crystal; symmetry; system; method; remark; result
the gas-phase dissociative electron attachment e⁻ + ZnEtPh → ZnPh + C2H5⁻; -; -; ωB97M-V//ωB97X-D3(BJ); not checked against measurements; thermodynamic threshold (T = 0 K) 3.13 eV
abstraction SiF₄(g) + CH₃(g) → SiF₃(g) + CH₃F(g); -; -; PW6B95-D3(BJ)//ωB97X-D3(BJ); -; H(products) − H(reactants) at 298 K 206.7 kJ mol⁻¹
α-gallium nitride; -; Feᵢ, charge +3, spin 5/2, about C3v symmetry, nucleus: Ga with 4 N at 1.88 to 2.06 Å and 1 Fe at 2.54 Å, 2.54 Å from the atom with the most spin, mean of 3 alike; HSE; the isotropic part lacks core polarization; "⁶⁹Ga isotropic hyperfine coupling -7.46 MHz; ⁶⁹Ga anisotropic hyperfine parameter b (A∥ = a + 2b) -0.52 MHz"
monoclinic hafnium oxide; P2₁/c; Auᵢ, charge 0, spin 1/2, about C1 symmetry, nucleus: O with 3 Hf at 2.03 to 2.16 Å, 2.71 Å from the atom with the most spin; PBEsol on HSE06 geometries; this charge is never the stable one; "isotropic ¹⁷O hyperfine constant A_iso -9.77 MHz; axial component of the ¹⁷O hyperfine tensor, (A∥ − A_iso)/2 -7.86 MHz; ¹⁷O quadrupole coupling constant -0.71 MHz; ∫(ρ↑ − ρ↓) dV over the atom's Voronoi cell 0.057 electrons"
wurtzite ZnO doped with Mg (25% of all cation sites), with the dopants restricted to alternating c-planes; -; Zn₃₆Mg₁₂O₄₈ cell at zero stress, uniform ferroelectric switching through the h-BN-like structure; r²SCAN; not checked against measurements; "transition-state energy for polarization switching, relative to the initial polar state 74.4 meV per formula unit; ΔE between final and initial polarization states, E_final − E_initial, with dopants kept on their original sites 0.0 meV per formula unit"
amorphous Si3N4; -; reaction Si-N + NH3 → Si-NH2 + H-N of one molecule with one Si-N bond, at one 1.84 Å bond picked as typical, with the attacked Si bonded to 4 N, and the leaving N to 3 Si at angles of 102° and 118° to the bond; r2SCAN+rVV10; "barely checked against measurements; a learned potential made the glass; other bonds change too; probably about 0.2 eV too low, to judge by coupled cluster on molecules; the highest of 2 saddles; the molecule is no longer intact at the start; a higher saddle may lie on the way"; ΔE‡ relative to the molecule's lowest minimum beside the bond 0.50 eV
electron-induced loss of a singly charged bromine cation from gas-phase CaBr₂ leaving neutral CaBr and 2 free electrons; -; -; CCSD(T)//ωB97X-D3(BJ); not checked against measurements; thermodynamic threshold (T = 0 K) 16.05 eV
gamma-magnesium silver antimonide; -; -; r2SCAN + Boltzmann transport with electron-phonon scattering; "this method missed its lab check on Hall coefficients for a constant mean free path; without dispersion, so weakly bound layers or chains may lie too far apart; the functionals disagree on the Hall coefficient's sign"; "295 K ordinary Hall coeff. (low field, − for electrons, + for holes) 2.31 ×10⁻¹⁰ m³/C; phonon-limited Hall mobility μ_H at 295 K 6.9 cm²/Vs"